Simulation summary

bare (110) face of molybdenum, inhibitor layer of pinacolborane (bound by HBpin → BC6H12O2* + ½ H2), A = 1.54 nm² per cell; rev-vdW-DF2//r2SCAN+rVV10 (remark: r2SCAN+rVV10 missed its lab check on layers' densities and losses; this form may be reached only by further steps); saturation density of molecules, until sites are exhausted or further molecules bind over 1.8 eV more weakly than the first: 2.6 molecules per nm²
TiN (100), bare, tricarbonyl(trimethylenemethane)ruthenium adsorbed on a full inhibitor layer of methanethiol (bound by MeSH → CH3S* + ½ H2; 6.2 per nm²), A = 1.78 nm² per cell; transition-state theory on optB88-vdW//r2SCAN+rVV10 (remark: not checked against measurements; with estimated vibrations); base-10 logarithm of the rate constant for desorption of the intact molecule in s⁻¹ at 150 °C: 12.1